Computed values

crystal; space group; functional; result
DyCo(CN)6·4H2O; Cmcm; r2SCAN+rVV10; "n(O 2p) per atom summed over filled states 5.0; occupied O 2p band center relative to the valence band maximum -3.61 eV; n(N 2p) per atom summed over filled states 3.6; occupied N 2p band center relative to the valence band maximum -2.28 eV; n(H 1s) per atom summed over filled states 0.4; occupied H 1s band center relative to the valence band maximum -6.72 eV"
barium lanthanum iron sulfide (BaLa2FeS5); I4/mcm; r2SCAN meta-GGA; largest on-site spin moment (sphere-integrated) 3.24 Bohr magnetons